Co2 Ni2 Si7 Sn1 (space group Fmm2, #42), lattice fixed to that of Co2Ni2Si7Ge by PBE => mean nearest-neighbour distance 2.293 Å, ⟨d⟩ from the Sn site to its 10 NNs 2.614 Å
η-AuSn4 (space group Ccce, #68), lattice fixed to that of PtSn4 by PBE => mean nearest-neighbour distance 2.856 Å, ⟨d⟩ from the Au site to its 8 NNs 2.879 Å
C6 Ge1 Si5 (space group P3m1, #156), lattice fixed to that of SnSi5C6 by PBEsol => mean nearest-neighbour distance 1.929 Å, ⟨d⟩ from the Ge site to its 4 NNs 1.980 Å
Hf1 S2 Se2 W1 (space group P-6m2, #187), lattice fixed to that of WMoS2Se2 by PBE+D3(BJ) => mean nearest-neighbour distance 2.515 Å, ⟨d⟩ from the Hf site to its 6 NNs 2.613 Å
In2S3, sheet by PBE => mean nearest-neighbour distance 2.602 Å, thickness excluding van der Waals radii 6.065 Å, unit cell dimension a 3.844 Å, ⟨d⟩ from the In site to its 6 NNs 2.698 Å
Al4 As3 Ga2 Sb3 (space group Cm, #8), +4.5% [100]/[010] shear strain by PBEsol => mean nearest-neighbour distance 2.505 Å, smallest first-neighbour distance of antimony 2.589 Å, longest center-to-vertex distance in the Sb coordination polyhedron 2.666 Å
Cd3TeS2 (space group Cmc21), +3.6% uniaxial strain along [100], other dimensions held by r²SCAN => mean nearest-neighbour distance 2.631 Å, smallest first-neighbour distance of tellurium 2.852 Å, longest center-to-vertex distance in the Te coordination polyhedron 2.867 Å
Hf1 N2 Pb1 (space group P4/nmm, #129), lattice fixed to that of PbTiN2 by r²SCAN => mean nearest-neighbour distance 2.065 Å, ⟨d⟩ from the Hf site to its 5 NNs 2.074 Å
Ge1 Pb1 S1 Se1 (space group Pm, #6), lattice fixed to that of SnGeSSe by rev-vdW-DF2 => mean nearest-neighbour distance 2.643 Å, ⟨d⟩ from the Pb site to its 3 NNs 2.830 Å
Co3 Ga3 Mn1 Pb1 (space group R3, #146), (0001) in-plane biaxial strain of +2%, no out-of-plane cell relaxation by PBEsol => mean nearest-neighbour distance 2.459 Å, smallest first-neighbour distance of lead 2.625 Å, longest center-to-vertex distance in the Pb coordination polyhedron 3.183 Å
Ge1 Mg1 Te3 (space group Pm, #6), (001) in-plane biaxial strain of +2.4%, no out-of-plane cell relaxation by rev-vdW-DF2 => mean nearest-neighbour distance 2.831 Å, smallest first-neighbour distance of tellurium 2.782 Å, longest center-to-vertex distance in the Te coordination polyhedron 3.249 Å
K2NaAlF6 (space group Fm-3m), +1.5% biaxial strain in the (111) plane, other dimensions held by PBE => mean nearest-neighbour distance 2.110 Å, smallest first-neighbour distance of fluorine 1.845 Å, longest center-to-vertex distance in the F coordination polyhedron 1.845 Å